Computed values

## a-InZnO (In:Zn = 5:1), O atom (bonded to 4 In; 3.73 Å from the defect) at interstitial H (charge -1; as a hydroxyl; nearest metals Zn at 2.1 Å, In at 2.5 Å, In at 2.5 Å, In at 2.6 Å and In at 3.2 Å)
LAK on r2SCAN geometries results
remark: such values missed their lab check; a learned potential made the glass; it may ionize in a larger cell; metals trap two of the electrons, and in HSE06 such forms are almost never as stable as charge +1
quadrupole coupling C_Q of ¹⁷O: 1.18 MHz

## InGaZnO4 with an amorphous structure, O atom (bonded to 2 In and 1 Ga; 3.76 Å from the defect) at interstitial H (charge -1; as a hydroxyl; nearest metals In at 2.6 Å, Zn at 2.6 Å, Ga at 2.7 Å, Ga at 2.8 Å and In at 3.0 Å)
HSE06 on r2SCAN geometries results
remark: such values missed their lab check; a learned potential made the glass; metals trap two of the electrons, and in HSE06 such forms are almost never as stable as charge +1; includes a lasting rearrangement of the glass
quadrupole coupling C_Q of ¹⁷O: -5.19 MHz

## In2O3 with an amorphous structure, O atom (bonded to 4 In at 2.05 to 2.30 Å), defect-free, quenched sample 1
LAK on r2SCAN geometries results
remark: such values missed their lab check; a learned potential made the glass
quadrupole coupling C_Q of ¹⁷O: 2.07 MHz

## amorphous In-Ga-Zn oxide (In:Ga:Zn = 10:1:1), O atom (bonded to 4 In at 2.15 to 2.32 Å), defect-free, quenched sample 3
LAK on r2SCAN geometries results
remark: such values missed their lab check; a learned potential made the glass
quadrupole coupling C_Q of ¹⁷O: -2.65 MHz

## amorphous InGaZnO_x (In/Ga/Zn molar ratio 1/1/2), O atom (bonded to 2 Ga and 1 Zn at 1.85 to 2.06 Å), defect-free, quenched sample 3
HSE06 on r2SCAN geometries results
remark: such values missed their lab check; a learned potential made the glass
quadrupole coupling C_Q of ¹⁷O: 1.81 MHz

## amorphous InGaZnO_x (In/Ga/Zn molar ratio 2/1/1), O atom (bonded to 2 In and 1 Ga; 1.69 Å from the defect) at interstitial H (charge -1; as a hydroxyl; nearest metals Zn at 2.5 Å, Zn at 2.6 Å, In at 2.6 Å, In at 2.8 Å and Ga at 2.8 Å)
LAK on r2SCAN geometries results
remark: such values missed their lab check; a learned potential made the glass; metals trap two of the electrons, and in HSE06 such forms are almost never as stable as charge +1; includes a lasting rearrangement of the glass
quadrupole coupling C_Q of ¹⁷O: 2.41 MHz

## amorphous InGaZnO_x (In/Ga/Zn molar ratio 3/1/2), O atom (bonded to 3 In; 3.76 Å from the defect) at interstitial H (charge -1; as a hydroxyl; nearest metals Ga at 2.4 Å, In at 2.6 Å, In at 2.7 Å, Zn at 3.3 Å and In at 3.6 Å)
r2SCAN results
remark: such values missed their lab check; a learned potential made the glass; it may ionize in a larger cell; metals trap two of the electrons, and in HSE06 such forms are almost never as stable as charge +1
quadrupole coupling C_Q of ¹⁷O: 5.82 MHz
field-gradient asymmetry η: 0.52

## amorphous In-Ga-Zn oxide (In:Ga:Zn = 3:1:1), O atom (of a hydroxyl; neighbours In at 2.12 Å (which has 7 O), In at 2.18 Å (6 O); H at 0.992 Å; 0.99 Å from the defect) at interstitial H (charge +1; as a hydroxyl; nearest metals In at 2.4 Å, In at 2.8 Å, Zn at 2.8 Å, In at 2.8 Å and In at 2.9 Å)
LAK on r2SCAN geometries results
remark: such values missed their lab check; a learned potential made the glass; the sign means little, as η is near 1
quadrupole coupling C_Q of ¹⁷O: -4.89 MHz
field-gradient asymmetry η: 0.79